{"formula": "Mo₂S₃Se", "sg": "P2₁/m, no. 11", "xc": "LDA (VWN)", "remark": "doubtful: it includes the strain energy of another functional's geometry", "energy difference ΔE with respect to the Pmm2 ordered configuration [meV atom⁻¹]": -0.716}